Calculated properties

| Crystal | Symmetry | Functional | Result |
|---|---|---|---|
| SrNi3Si2 | P6/mmm | HSE06 | computed bandgap energy 0.00 eV |
| Y3AuCu2 | P4/mmm | optB88-vdW | volume 21.6 A^3/atom |